Computed values

crystal; space group; method; electron mass (along b) [m_e]; electron mass (along a) [m_e]
Rb2ScPuTe4; P2/m; r²SCAN+rVV10; 4.8; 10